First-principles data

According to r2SCAN, the (010) surface of MgMnZn6 (space group Amm2) (4.1 Å film) (remark: doubtful: it includes the strain energy of another functional's geometry) has a surface energy of 1.13 J/m2.

At the HSE06 level, a (100)-oriented surface of RbKBi2O4 (space group C2) (16.3 Å film) shows a calculated smallest direct gap of 3.020 eV.

At the LDA level, In substituting for Zn in ZnNi2Se4 (space group I41/amd) (1 in 4) (remark: doubtful: it includes the strain energy of another functional's geometry) shows a substitution energy of 0.37 eV.

At the MACE-MPA-0 (machine-learned potential) level, Hf2VMo3Si3 (space group Amm2) shows a transverse speed of sound in a polycrystal of 3.273 km/s and an elastic Debye temperature of 435.1 K.

According to PBEsol, a slab model of the (110) surface of LaIn (about 14 Å thick, with Ga for the outermost In) has a density of states within about 0.2 eV of the Fermi level of 0.890 states/eV per atom.

At the r2SCAN+SOC level, a neutral Al vacancy defect (site 2 of 5) in ZnGa3Al12 (space group P4/mmm) (32-atom cell) shows a density of states within about 0.4 eV of the Fermi level of 0.378 states/eV per atom.

At the r2SCAN+SOC level, MgTiTa (space group P4/nmm) shows a density of states within about 0.2 eV of the Fermi level of 0.840 states/eV per atom.

At the LDA level, Y5PtAu4 (space group P4/mmm) (remark: doubtful: it includes the strain energy of another functional's geometry) shows a formation energy of -0.93 eV/atom.

At the HSE06 level, Co-site Zn (5-fold site) in YCo2Ge2 (space group Cmme) (1 in 12) shows a substitution energy of -0.23 eV.

According to HSE06, Co-site Au in delafossite PtCoO2 (1 in 7) has a substitution energy of 6.88 eV.

According to HISS, the (110) surface of Sc4CoCu3 (space group P4/mmm) (11.2 Å film) (remark: doubtful: it includes the strain energy of another functional's geometry) has a surface energy of 1.54 J/m2.

According to PBEsol, a (001)-oriented surface of HfCoAl2 (space group Cmcm) (13.2 Å film) has a work function of 4.00 eV.